Simulation summary

PbHgNpCl6 (space group P-31c) | r2SCAN+rVV10 | Vzz at the Hg nucleus 0.41 ×10²¹ V/m² | asymmetry parameter of the electric field gradient at Hg 0.00 | abs(CQ) for Hg 3.85 MHz | highest Hg NQR frequency 1.92 MHz
Y3IrPt2Sn3 (space group P-62m) | r²SCAN | Vzz at the Ir nucleus 3.49 ×10²¹ V/m² | asymmetry parameter of the electric field gradient at Ir 0.00 | abs(CQ) for Ir 68.8 MHz | highest Ir NQR frequency 34.4 MHz
LaCu2O4 (space group I41/a) | r²SCAN | calculated energy band gap 0.40 eV
Ba2BiSbO6 (space group R-3), bismuth on the barium site (Bi_Ba), at the defect's most favorable μ limit | r2SCAN with HSE06 band edges (remark: further charges may be stable) | defect formation energy E^f for a mid-gap Fermi level 1.01 eV
ZnS (space group P3m1) | r²SCAN | hole Fröhlich coupling constant 1.12 | binding energy of the hole polaron 48 meV | hole polaron effective mass 1.3 mₑ
Al0.875Ga0.125As/In0.4375Al0.5625P on GaAs(001) | HSE06 + SOC | conduction band step from Al0.875Ga0.125As to In0.4375Al0.5625P -0.044 eV
SiN1.333 glass, cobalt-for-silicon substitution (Co_Si) | HSE06 (remark: this method failed its lab check in oxides; a learned potential made the glass) | SD of the (0/-1) level above EV over sites 0.12 eV | SD of the (-1/-2) level above EV over sites 0.35 eV | SD of the (-2/-3) level above EV over sites 0.44 eV
MgCoCu (space group Imma) | r2SCAN + SOC | m_orb(Co) for M ∥ c 0.078 μB
monoclinic ZrO2 (space group P21/c), carbon-for-zirconium substitution (C_Zr) | r2SCAN with HSE06 band edges (remark: further charges may be stable) | zero-phonon line energy E_ZPL for capture of a hole by the defect with charge -2 4.10 eV | lattice reorganization energy λ (h⁺ capture, initial q = -2) 2.70 eV | ⟨ħω⟩ (h⁺ capture, initial q = -2) 50 meV | S (Huang–Rhys, lower bound) for h⁺ capture at q = -2 53.5 | classical barrier for nonradiative hole capture in charge state -2 0.18 eV | emission peak energy for radiative hole capture in charge state -2 1.40 eV
Sb2SeS2 (space group C2/m) | HSE06 + SOC | electrical conductivity per relaxation time σ/τ of the undoped material in its most conductive direction at 600 K 2.1e-05 ×10¹⁸ per Ω m s | undoped σ/τ along the second-best conducting axis at 600 K 1.6e-05 ×10¹⁸ per Ω m s | lowest principal conductivity over scattering time at 600 K without doping 7.3e-06 ×10¹⁸ per Ω m s
corundum (Al2O3), germanium-for-aluminum substitution (Ge_Al), at the defect's most favorable μ limit | r2SCAN with HSE06 band edges | defect formation energy E^f for a mid-gap Fermi level 0.95 eV
half-Heusler ScPtSb (space group F-43m), interstitial H | DD-RSH-CAM (remark: further charges may be stable) | (-/+) CTL above the VBM 0.05 eV | (-/+) CTL below the CBM 0.70 eV
GeO2(10-11) [P3121]/ZrGeO4(001) [I41/a] | r2SCAN+rVV10 with HSE06 band edges (remark: this method missed its lab check) | conduction band step from ZrGeO4 to GeO2 -0.18 eV
rhombohedral LaOF, vanadium-for-lanthanum substitution, at the defect's most favorable μ limit | r2SCAN with HSE06 band edges | defect formation energy E^f for a mid-gap Fermi level 1.27 eV
HfRhPt (space group P63/mmc) | r²SCAN | Vzz at the Pt nucleus -14.3 ×10²¹ V/m² | asymmetry parameter of the electric field gradient at Pt 0.00
ScMn2BC (space group Cmcm) | r²SCAN | asymptotic Curie temperature -257 K